| crystal | case | functional | remark | result |
|---|---|---|---|---|
| clean Ge(001)-2×1 | reaction SbH3(g) → SbH2* + H* (dissociative adsorption) at the two atoms of one dimer (bare Ge and bare Ge), 2.56 nm² cell | transition-state theory on RPBE//r2SCAN+rVV10 | r2SCAN+rVV10 missed its lab check on barriers; a barrierless path may exist | common logarithm of the barrier-crossing frequency per free site, in s⁻¹, from the gas at 1 Torr and 300 °C -1.8; common logarithm of the barrier-crossing frequency per free site, in s⁻¹, from the gas at 1 Torr and 400 °C -1.1; common logarithm of the barrier-crossing frequency per free site, in s⁻¹, from the gas at 1 Torr and 500 °C -0.7 |
| F-covered amorphous Al2O3 (7.2 F atoms/nm²) | ligand transfer F* + GeCl4 → Cl* + GeFCl3, which hands Cl to a top Al atom (originally bonded to 2 O and 2 F), cell area 1.11 nm² | transition-state theory on HSE06-D3(BJ)//r2SCAN+rVV10 | r2SCAN+rVV10 missed its lab check on barriers; a lower path may exist; one patch of a glass that a learned potential made; the surface is metastable, as it has a lower form | log10 of the gas-surface reaction rate per open site in s⁻¹ at 1 Torr and 150 °C, gas phase as the initial state -2.5; log10 of the gas-surface reaction rate per open site in s⁻¹ at 1 Torr and 250 °C, gas phase as the initial state -1.9; log10 of the gas-surface reaction rate per open site in s⁻¹ at 1 Torr and 350 °C, gas phase as the initial state -1.5; log10 of the surface reaction rate constant in s⁻¹ at 150 °C, from the adsorbed state 0.8; log10 of the surface reaction rate constant in s⁻¹ at 250 °C, from the adsorbed state 2.9; log10 of the surface reaction rate constant in s⁻¹ at 350 °C, from the adsorbed state 4.3 |